Calculated properties

formula	symmetry	case	functional	remark	result
Au4Si	C2221	Sn substituting for Si, 1 in 6	OFR2	doubtful: it includes the strain energy of another functional's geometry	substitutional energy 0.4 eV
TaSn₃SSe₇	Pm, No. 6	-	r2SCAN+D3(BJ)	-	volume 26 Å³ per atom
V₃FePt₁₂	P4/mmm, No. 123	-	DFT (r2SCAN)	-	bulk modulus K 250 GPa
Sr2Cu3O5	Cmmm	Br substituting for O (site 1 of 3), 20% Br	DFT (r2SCAN)	-	a 3.894 Å; b-axis length 23.75 Å; c 3.538 Å; average distance from the dopant site to its 2 nearest neighbors 2.392 Å; per-atom volume change ΔV/V0 24.08 %
RbKAgP	Amm2, No. 38	neutral Ag antisite on the Rb site, 32 atoms per supercell, pure elements as reference	DFT (LDA)	doubtful: it includes the strain energy of another functional's geometry	E_f 1.5 eV
CaH₂PbO₂Br₂	Cm, No. 8	(010) surface plane, t_film = 5.8 Å	DFT (r2SCAN)	-	ionisation energy 6.7 eV
CrFePd₂Pt₄	P4/mmm, No. 123	-	DFT (r2SCAN)	-	calculated band gap 0.0 eV
CaAu	Cmcm, No. 63	-	DFT (r2SCAN)	-	a 4.037 Å; b-axis length 11.04 Å; c 4.534 Å
Cd₅Sn₃Se₈	R-3m, No. 166	neutral Sn antisite on the Cd site (site 2 of 3), 32-atom supercell	DFT-PBEsol	-	electronic DOS in a window of about ±0.4 eV centered on the Fermi energy 0.165 states/eV per atom
Ni7Zn	Fm-3m	-	PBEsol+DMFT	-	largest screened d-shell local moment in the paramagnetic phase 0.263 Bohr magnetons; maximum instantaneous local moment of a d shell 1.019 Bohr magnetons
Zr4AlN3	P63/mmc	neutral Al-on-N antisite (site 2 of 2), 48-atom cell	N12	-	electronic DOS in a window of about ±0.4 eV centered on the Fermi energy 0.299 states/eV per atom
GaAl₂P₃	P3m1, No. 156	neutral P vacancy defect (next to 4 Al), 24 atoms per supercell, pure elements as reference	SevenNet-0+D3(BJ) (machine-learned potential)	-	E_f 3.8 eV